Simulation summary

Crystal  Space group  System  Functional  Remark  Result
yttrium silver sulfide Y4AgS2  No. 63  -  DFT-r2SCAN  -  number of electrons per f.u. not assigned to any atom 0.17
strontium calcium selenide Sr2CaSe3  No. 164  p-type carriers  HSE06 + SOC  -  (S²σ/τ)_max at T = 900 K 26 ×10¹⁰ W/(m K² s)
Ca3Sc2Ge3O12  Ia-3d  at 300 K  DFT-r2SCAN  -  frequency below which phonons contribute 50% of κ_L in 100 nm grains 84 cm⁻¹; frequency below which phonons contribute 90% of κ_L in 100 nm grains 219 cm⁻¹
AgAuZn  P63/mmc  -  DFT-r2SCAN  -  EFG tensor eigenvalue V_zz for Au 8.95 ×10²¹ V/m²; Au quadrupolar asymmetry parameter η_Q 0.00; Au NQCC (absolute value) 118 MHz; position of the highest-frequency peak in the gold NQR spectrum 59.2 MHz
BaCo0.75Mg0.25F4  No. 9  configurationally random alloy  r2SCAN+U  -  site-averaged size of the atomic-sphere spin moment on cobalt 2.61 μB
intermetallic Ti6MnIn2  No. 189  -  r2SCAN + SOC  -  μ_orb of Mn (spins ∥ b) 0.005 μB; μ_orb of Mn (spins ∥ [210]) 0.004 μB
NbFeNiRh  Pmmm  -  r2SCAN + SOC  -  orbital moment μ_L of Ni for spins parallel to the c axis 0.007 μB; orbital moment μ_L of Rh for spins parallel to the c axis 0.012 μB
intermetallic YFe2In  No. 51  -  r2SCAN + SOC  -  MAE density 0.88 MJ/m³; E_MCA 0.21 meV per magnetic atom; magnetocrystalline anisotropy field μ₀H_A 3.2 T; κ (magnetic hardness) 1.50; upper bound on (BH)_max 98 kJ/m³
SeS  P1  -  r2SCAN+rVV10  -  vibrational free energy at 200 K 5 meV/atom
BaAgVS4  P21/m  -  r2SCAN + SOC  The undoped crystal's own electrons and holes change the coefficient by 10 μV/K or more up to 10¹⁸ per cm³ at 900 K, and the second set's often at heavier doping and lower temperature too. Those values hang on the gap, and on giving electrons and holes the same relaxation time. r2SCAN usually makes a gap too narrow. HSE06 gives these bands a gap of 1.83 eV  undoped Seebeck coefficient along the second-best conducting direction at 600 K 167 μV/K
Cr3Ni13  Amm2  -  DFT-r2SCAN  -  net spin moment 0.43 μB/atom
ScRhAgAu  Pmmm  197Au Mössbauer spectrum  DFT-r2SCAN  -  electric quadrupole splitting at the gold nucleus 1.87 mm/s; EFG tensor eigenvalue V_zz for Au 17.2 ×10²¹ V/m²; Au quadrupolar asymmetry parameter η_Q 0.36